Computed values

Within PET-MAD-S 1.6 (machine-learned potential), monoclinic SnHgAg2S2Te2 in C2 is found to have a lowest optical phonon frequency at Γ (imaginary shown as negative) of 25.20 cm^-1.

triclinic C8H28F6N2O4V2 in P-1 (external pressure of 2 GPa) was studied in r2SCAN+D3(BJ), where its lowest optical phonon frequency at Γ (imaginary shown as negative) equals 50.85 cm^-1.

tetragonal Ir2Ti in I41/amd was studied in SevenNet-l3i5 (machine-learned potential), where its lowest optical phonon frequency at Γ (imaginary shown as negative) equals 51.68 cm^-1.

Within SevenNet-0 (machine-learned potential), tetragonal In3Os in P42/mnm is found to have a lowest optical phonon frequency at Γ (imaginary shown as negative) of 29.61 cm^-1.

Within r2SCAN meta-GGA, PuIr3B2 in P6/mmm (+0.8% biaxial strain in the (0001) plane) (remark: doubtful) is found to have a lowest optical phonon frequency at Γ (imaginary shown as negative) of 79.62 cm^-1.

rhombohedral HfSeCl2 in R3m was studied in MACE-MPA-0 (machine-learned potential), where its lowest optical phonon frequency at Γ (imaginary shown as negative) equals 20.48 cm^-1.

Within MACE-MPA-0 (machine-learned potential), tetragonal Ir6CrHf in P4/mmm is found to have a lowest optical phonon frequency at Γ (imaginary shown as negative) of 94.38 cm^-1.

tetragonal Ga2ZnGeO6 in P4/mmm was studied in MACE-MPA-0 (machine-learned potential), where its lowest optical phonon frequency at Γ (imaginary shown as negative) equals -244.3 cm^-1.

rhombohedral Pb3MgS2Se2 in R3m was studied in PET-MAD-S 1.6 (machine-learned potential), where its lowest optical phonon frequency at Γ (imaginary shown as negative) equals 36.66 cm^-1.

Within PET-OMat-S (machine-learned potential), orthorhombic Ni4PtFe3 in Pmmm is found to have a lowest optical phonon frequency at Γ (imaginary shown as negative) of 93.69 cm^-1.

rhombohedral BiHgAsSe in R3m was studied in GGA-PBEsol, where its lowest optical phonon frequency at Γ (imaginary shown as negative) equals 12.67 cm^-1.

Within r2SCAN meta-GGA, hexagonal ZrCuLa3S7 in P63 is found to have a lowest optical phonon frequency at Γ (imaginary shown as negative) of 26.68 cm^-1, an ε∞ (isotropic average) of 6.702, an orientationally averaged refractive index in the long-wavelength limit of 2.589 and a Δn (ne − no) of -0.129.

Within GGA-PBEsol, orthorhombic Ga2AlZnBa in Imm2 is found to have a lowest optical phonon frequency at Γ (imaginary shown as negative) of 77.43 cm^-1.

Within HSE06 hybrid DFT, tetragonal In7Ir2Ca in I4/mmm is found to have a lowest optical phonon frequency at Γ (imaginary shown as negative) of 46.27 cm^-1.

FeNi5Al2 in I4/mmm was studied in PET-OMat-S (machine-learned potential), where its lowest optical phonon frequency at Γ (imaginary shown as negative) equals 112.8 cm^-1.

Within MACE-MPA-0 (machine-learned potential), cubic TiCu2O4 in Fd-3m is found to have a lowest optical phonon frequency at Γ (imaginary shown as negative) of 53.40 cm^-1.

cubic Y2Si2O7 in Fd-3m was studied in MACE-MPA-0 (machine-learned potential), where its lowest optical phonon frequency at Γ (imaginary shown as negative) equals 71.77 cm^-1.

hexagonal GaAu2 in P63/mmc was studied in SevenNet-l3i5 (machine-learned potential) (remark: doubtful: it relaxed to a cell whose proportions differ from the given one's by over 8%), where its lowest optical phonon frequency at Γ (imaginary shown as negative) equals 33.31 cm^-1.

Within rigid-ion Morse (force field), tetragonal Li2BaO2 in I41/amd is found to have a lowest optical phonon frequency at Γ (imaginary shown as negative) of -86.32 cm^-1.

orthorhombic LaCa3Te4 in Cmmm was studied in PET-OMAD-S (machine-learned potential), where its lowest optical phonon frequency at Γ (imaginary shown as negative) equals 48.21 cm^-1.

trigonal Al3B3P4As2 in P3m1 was studied in PET-OMAD-S (machine-learned potential), where its lowest optical phonon frequency at Γ (imaginary shown as negative) equals 55.42 cm^-1.

hexagonal Al3Pt2U in P6/mmm was studied in r2SCAN meta-GGA (remark: not the ground state; doubtful), where its lowest optical phonon frequency at Γ (imaginary shown as negative) equals 102.9 cm^-1.

Within PET-OMat-S (machine-learned potential), tetragonal Ga3Ag4MgCa2 in P-4m2 (remark: doubtful: it relaxed to a cell whose proportions differ from the given one's by over 8%) is found to have a lowest optical phonon frequency at Γ (imaginary shown as negative) of 43.10 cm^-1.

Within PET-OMat-S (machine-learned potential), tetragonal AgRu2Nb in P4/mmm is found to have a lowest optical phonon frequency at Γ (imaginary shown as negative) of 80.08 cm^-1.